Computed values

hydroxylated (-111) surface of monoclinic HfO2 with 2.3 terminal and 2.3 bridging OH groups per nm², surface O atom (bonded to 3 Hf, and to Ta of the adsorbate; 1.1 Å below the adsorbate-free surface's top heavy atom) beside the adsorbed product of the step O-Ta(NMe2)4* + H2O → O-Ta(NMe2)3(OH)* + HNMe2 (earlier: Ta(NMe2)5 binds at O-H and loses NMe2 as HNMe2), coverage 0.76 × 10¹⁴ cm⁻²; PBEsol ΔSCF on r²SCAN+rVV10 geometries (remark: its lab check passed, but had no case like this; the product may have lower forms); O 1s core-level binding energy (CLBE, from the surface's pre-adsorption vacuum level, aligned to one measured peak) 535.38 eV; O 1s chemical shift referenced to the substrate's own O 1s line 0.03 eV
α-cristobalite SiO2(101) with 4.9 Q³ silanols/nm², surface O atom (bonded to H and Si, and to Ru of the adsorbate; 0.1 Å above the adsorbate-free surface's top heavy atom) beside the adsorbed product of the step O-Ru(EtCp)* + H2O + H2O → O-Ru(OH)* + EtCpH + H2O (earlier: Ru(EtCp)(dmpd) binds at O-H and loses dmpd as Hdmpd; dmpd = 2,4-dimethylpentadienyl), coverage 0.61 × 10¹⁴ cm⁻²; r²SCAN ΔSCF on r²SCAN+rVV10 geometries (remark: its lab check passed, but had no case like this; the product may have lower forms); O 1s core-level binding energy (CLBE, from the surface's pre-adsorption vacuum level, aligned to one measured peak) 539.22 eV; O 1s chemical shift referenced to the substrate's own O 1s line 1.25 eV; initial-state O 1s chemical shift referenced to the substrate signal 0.98 eV; O 1s core-level shift from the substrate line (final-state part only) 0.27 eV